DFT results

| crystal | space group | case | functional | remark | result |
|---|---|---|---|---|---|
| the (32-53) twin boundary in WC-type WC | - | - | DFT-PBEsol | not checked against measurements | ideal work of separation 5.19 J/m² |
| bare Ru(0001) | - | band of the Al-Cl stretch of Cl bonded to Al and Ru (one mode per cell) at the reacting site after the step AlCl3 → AlCl2* + Cl*, 1.0 nm² cell | r2SCAN+rVV10 | such values missed their lab check in r2SCAN+rVV10; the product may have lower forms | harmonic vibrational wavenumber ν̃ 353 1/cm |
| amorphous SiO2 with 4.1 OH per nm² | - | bis(ethylcyclopentadienyl)ruthenium adsorbed on a full inhibitor layer of HCOOH (bound by HCOOH + OH* → CHO2* + H2O; 4.1 per nm²), less one molecule per cell,, 1.45 nm² cell | r2SCAN+rVV10 | one patch of a glass that a learned potential made; the slab has a lower form | shortest hydrogen–oxygen distance, from the molecule to an inhibitor 2.23 Å; height of the precursor Ru atom above the topmost heavy atom of the undisturbed layer 0.8 Å; sum of the Bader net atomic charges over the adsorbed molecule 0.04 e |
| amorphous InGaZnO4 of low density (5.24 g/cm³) | - | O atom (bonded to 3 In; 3.18 Å from the defect) at interstitial H (charge -1; as a hydroxyl; nearest metals Zn at 2.5 Å, In at 2.7 Å, In at 2.7 Å, Zn at 3.1 Å and In at 3.3 Å) | LAK on r2SCAN geometries | such values missed their lab check; a learned potential made the glass; it may ionize in a larger cell; metals trap two of the electrons, and in HSE06 such forms are almost never as stable as charge +1; includes a lasting rearrangement of the glass | ¹⁷O quadrupole coupling constant (C_Q) 4.74 MHz |
| short-circuited ZrB2(0001)/AlN(0001)/ZrB2(0001) capacitor with a wurtzite film and B-terminated electrodes | - | 8-cation-layer film, ZrB2 (AlB2 structure) strained to the film lattice, abrupt monodomain model, polarization pointing from the first layer to the last | r2SCAN+rVV10 | not checked against measurements | out-of-plane polar cation–anion displacement in cation layer 1 0.58 Å; out-of-plane polar cation–anion displacement in cation layer 2 0.61 Å; out-of-plane polar cation–anion displacement in cation layer 3 0.61 Å; out-of-plane polar cation–anion displacement in cation layer 4 0.60 Å; out-of-plane polar cation–anion displacement in cation layer 5 0.60 Å; out-of-plane polar cation–anion displacement in cation layer 6 0.60 Å |
| diamond cubic Si | - | Au-B pair (Au(Si)–B(Si)), charge 0, spin 1, about C1 symmetry, nucleus: Si with 4 Si at 2.35 to 2.36 Å, 6.81 Å from the atom with the most spin | PBEsol on HSE06 geometries | the ground state is unsure; the isotropic part lacks core polarization | isotropic HFCC of ²⁹Si -10.8 MHz; axial spin-dipolar term b of the ²⁹Si A-tensor (A∥ = a_iso + 2b) -1.96 MHz |
| second transition state in the aqueous cleavage of the P-O bond of PO(OH)2-OSi(OH)3 (a cluster model of phosphosilicate glass) by HF2⁻ | - | 3 further explicit waters, etchant at 1 mol/L, associative path; at this point: P-O breaks and 3 H transfers | B3LYP-D4/C-PCM | - | internuclear distance of the scissile P–O bond to the leaving group 2.061 Å; magnitude of the imaginary wavenumber 165 1/cm |
| vacuum-separated Hf0.5Zr0.5O2 (001) slab containing 6 cation planes and constructed from the non-centrosymmetric orthorhombic structure (space group Pca2_1) | - | polar axis c, Hf and Zr in alternate planes, 1×2 cell, with 2 × (OH⁻ added on the positive face and H⁺ added on the negative face), doped with 1 Sr for Hf and 1 O vacancy per 53 Å² cell, dopants in the outermost cation layer at the polarization's negative face | one-shot HSE06 on r2SCAN+rVV10 orbitals and geometries | the same calculation in r2SCAN+rVV10 missed its lab check; the doped film is only metastable with the dopants in the middle | segregation energy from the film's middle (negative if favorable) -1.391 eV per Sr |
| the gas-phase dissociation GeMeF2⁻ → GeMeF + F⁻ | - | - | ωB97M-V//ωB97X-D3(BJ) | not checked against measurements | fragmentation energy at 0 K 2.98 eV |
| clean RuAl(110) | - | I atom (bonded to 2 Ru and Al of the surface) of reacted TiI4 (split into I3Ti (on Al and Ru) and I (on Al and Ru)), adsorption density 1.00 nm⁻² | PBEsol ΔSCF on r2SCAN+rVV10 geometries | its lab check passed, but had no case like this; other products may be lower | binding energy Eb of the iodine 3d5/2 level with respect to the Fermi energy after calibration to one experimental line 619.71 eV |
| the reaction Ni(iPr-amd)* → Ni* + iPr-amd* on Si-terminated NiSi2(111) | - | iPr-amd: N,N'-diisopropylacetamidinate | harmonic transition-state theory on rev-vdW-DF2 | this method missed its lab check on barriers; the surface itself rearranges; the barrier may be too low, as DFT didn't follow the whole path | log10 of the forward rate coefficient in s⁻¹ at 200 °C -2.7; log10 of the forward rate coefficient in s⁻¹ at 300 °C 0.1; log10 of the forward rate coefficient in s⁻¹ at 400 °C 2.1; log10 of the reverse reaction rate per site in s⁻¹ at unit coverages and 300 °C 4.6 |
| the reaction HCHO* → HCO* + H* on Si-terminated C49-TiSi2(021) (axes a < c < b) | - | - | RPBE//rev-vdW-DF2 | not checked against measurements; the surface itself rearranges | reaction energy for separately adsorbed reactants and products 0.37 eV |
| bond scission of adsorbed CH3CH2CH2C that gives CH3CH2CHC* and H* on rhodium (111) | - | - | rev-vdW-DF2 | this method missed its lab check | energy barrier for the surface reaction from the adsorbed initial state 0.71 eV |
| scandium-doped wurtzite AlN (41.7% of cation sites) | - | (0001) film, equibiaxial strain +1%, one SQS realization, cell contents Al28Sc20N48 | HSE06 on r2SCAN+rVV10 geometries | this method missed its lab check | calculated electronic band gap (counting any defect levels) 4.07 eV |
| amorphous In-Ga oxide (In:Ga = 1:5) | - | Ga atom (bonded to 4 O; 2.38 Å from the defect) at interstitial H (charge -1; as H on metal; nearest metals Ga at 1.6 Å, Ga at 2.0 Å, Ga at 2.4 Å, In at 3.1 Å and Ga at 3.2 Å) | DFT-r2SCAN | not checked against measurements; a learned potential made the glass; usually not the lowest form at this charge; without the cell's charged background, about 0.2 eV higher per unit of positive charge; with the core hole its sign may differ | initial-state Ga 1s core-level binding energy shift relative to the Ga average in the defect-free film -0.32 eV; change in the atom's initial-state Ga 1s binding energy on introducing the defect 0.08 eV |
| otherwise bare GaAs(110) | - | reaction CH3* + H* → CH4(g) (recombinative desorption) at two top atoms that surface each other across a trough (Ga-CH3 and As-H), 1.35 nm² surface cell | ωB97M-V//r2SCAN+rVV10 | r2SCAN+rVV10 missed its lab check on barriers | activation barrier 1.44 eV; reverse barrier height with respect to the products in their adsorbed state 2.22 eV |
| alpha-Al2O3 | R-3c | Sb on Al's site, net spin 0 μB at charge 0 and 1 μB at charge -1 | DFT-r2SCAN | such values missed their lab check | reorganization energy in charge state 0, from the optimized geometry of charge state -1 1.69 eV; S (q = 0, from the q = -1 geometry) 47; ħω_eff, charge state q = 0, along the 0/-1 configuration coordinate 30 meV; ħω_eff, charge state q = -1, along the 0/-1 configuration coordinate 27 meV; FWHM at 0 K of the luminescence from hole capture by a centre of charge -1 0.62 eV |
| antiperovskite AlLa3C | - | DFT-r2SCAN optimised crystal structure | DFT-HSE06 | - | mean Fermi velocity vF 3.37 ×10⁵ m/s |
| gas-phase reaction Al(CH3CH(CH3)O)(CH3)2 + SiH3OSiOSiH3 → Al(Si(CH3)(OSiH3)2)(CH3CH(CH3)O)(CH3) | - | second reactant: a molecular model of a twofold Si, which is a silylene; surface modeled: silica | ωB97X-D3(BJ) | - | entropy of activation at 298 K and 1 bar (singlet pathway, from separated reactants) -207.7 J/(mol K); ΔZPE‡ (singlet, relative to separated reactants) 4.3 kJ mol⁻¹ |
| dissociation of adsorbed H2 into 2 adsorbed H atoms on Mo(110) at a H precoverage of 10.7 nm⁻² | - | surface cell area 1.12 nm² | harmonic transition-state theory on RPBE//rev-vdW-DF2 | - | log10 of the reverse reaction rate per site in s⁻¹ at unit coverages and 300 °C 4.6; common logarithm of the reaction probability per surface collision from the gas phase at 300 °C, layer blocking not included -2.0 |
| Al(CH3CH(CH2)CH3)3F adsorbed on Al-terminated γ-TiAl(110) | - | - | optB88-vdW//rev-vdW-DF2 | the same calculation in rev-vdW-DF2 missed its lab check | formation energy ΔEf with respect to solid aluminum and gaseous CH4, HF and H2 4.03 eV |
| Al(CH3)2/NiAl(110) (Al/Ni termination, Cp precoverage 2.4 nm⁻²) | - | surface cell area 1.64 nm² | RPBE//rev-vdW-DF2 | the same calculation in rev-vdW-DF2 missed its lab check on clean surfaces; the search may have missed a lower arrangement of the layer; the clean surface's cell may differ in width | change in adsorption energy relative to the clean surface (positive = weaker binding) 0.55 eV |
| H2S on Ir(111) precovered with 0.25 ML O in fcc sites, (2×2) cell | - | 0.98 intact molecules per nm² | rev-vdW-DF2 | not checked against measurements | adsorption energy E_ads (negative = exothermic) -1.34 eV |
| SiH3SiHSiH3* decomposition to SiH3SiH* + SiH3* on an Si-terminated MnP-type RhSi(011) slab with axes labelled so that b < a < c | - | - | RPBE//rev-vdW-DF2 | an adsorbate has partly split | energy barrier for the surface reaction from the adsorbed initial state 0.40 eV |
| hexagonal GaN | - | Nb-on-Ga substitution, total magnetic moment 1 μB for q = +1 and 2 μB for q = 0 | DD-r2SCAN + one-dimensional multiphonon theory with HSE06 coupling | other routes probably dominate; such values missed their lab check badly, and real capture can be far faster | direct multiphonon-emission cross section for conduction-band electron capture at room temperature, q = +1 3.7e-16 cm² |
| elementary step CH3O* → CH3* + O* on Si-terminated MoSi2(10-11) (hexagonal phase) | - | - | harmonic transition-state theory on optB88-vdW//rev-vdW-DF2 | the same calculation in rev-vdW-DF2 missed its lab check on barriers | log10 of the forward rate coefficient in s⁻¹ at 200 °C -3.5; log10 of the forward rate coefficient in s⁻¹ at 300 °C -0.5; log10 of the forward rate coefficient in s⁻¹ at 400 °C 1.6; log10 of the reverse reaction rate per site in s⁻¹ at unit coverages and 300 °C -8.3 |
| gas-phase reaction TiCp(OiPr)3 → TiCpH(OiPr)2 + Me2CO | - | - | ωB97M(2)//PBE0-D3(BJ) | not checked against measurements | single-step enthalpy barrier at 298 K 204.6 kJ mol⁻¹ |
| a-Si3N4 with F and NH after structural rearrangement | - | recoil ejection of N from the surface, PKA: N with 3 N–Si bonds to the surface, depth from topmost atom: 1.35 Å, direction: outward normal, cell: 1.16 nm², temperature: 0 K | r2SCAN molecular dynamics | not checked against measurements; a learned potential made the glass; from the kinematics of one elastic head-on hit from behind, so not a sputtering threshold | minimum He ion energy needed to transfer the threshold recoil energy 15.7 eV; minimum Ne ion energy needed to transfer the threshold recoil energy 11.2 eV; minimum Ar ion energy needed to transfer the threshold recoil energy 14.1 eV; minimum Kr ion energy needed to transfer the threshold recoil energy 22.1 eV; minimum Xe ion energy needed to transfer the threshold recoil energy 31.2 eV; threshold incident electron energy Eth for knock-on ejection 65.2 keV |
| gas-phase reaction RuCl2 → RuCl + Cl | - | - | PBE0-D3(BJ) | spin-orbit coupling is treated only roughly | Ru-Cl internuclear distance to the outgoing ligand in the undissociated reactant 2.234 Å; total Wiberg-Mayer bond index to the leaving ligand 0.81; reciprocal of the compliance constant of the bond that breaks 242 N/m; net Bader charge on the leaving group in the reactant -0.53 e; non-ZPE-corrected dissociation energy to fragments in their unrelaxed geometries 411 kJ mol⁻¹ |
| diamond-structure Ge asymmetric tilt GB (Σ = 3, GB planes (771) and (113), tilt axis [1-10]) | - | - | DFT-HSE06 | not checked against measurements; a lower structure may exist | grain boundary energy per unit area 0.352 J/m² |
| Gd-doped zinc-blende Al0.67Sc0.33N (8.33% of cations replaced) | - | fully relaxed, single Al28Sc16Gd4N48 SQS | r2SCAN+rVV10 | - | effective coordination number of N 3.7; average bond distance of N to its bonded neighbors 1.973 Å |
| gas-phase ion-pair dissociation e⁻ + ScCl3 → ScCl2⁺ + Cl⁻ + e⁻ | - | - | B2GP-PLYP-D3(BJ)//ωB97X-D3(BJ) | not checked against measurements | thermodynamic energy threshold E_thr at 0 K 8.81 eV |